DFT results

| compound | symmetry | method | ΔH_f [eV per atom] | observed |
|---|---|---|---|---|
| KBaCrS4 | P2_1/m, #11 | r2SCAN+rVV10 | -1.4 | - |
| CaPd2Al3 | P6/mmm, #191 | r²SCAN | -0.8 | - |
| GeO2 | C2 | r²SCAN | -1.7 | GeO2 (β, trigonal, P3121): formation enthalpy -1.92 eV/atom |
| ScInTeO6 | P312, #149 | r²SCAN | -2.0 | - |
| FrK2Ho(PO4)2 | P-3m1, #164 | r²SCAN | -2.8 | - |
| C7NClF4 | Pca2_1, #29 | r2SCAN+rVV10 | -0.5 | - |
| Y3Rh4In | P4/mmm, #123 | r²SCAN | -0.8 | - |
| MgPt4Zn8 | I4/mmm, #139 | r²SCAN | -0.4 | - |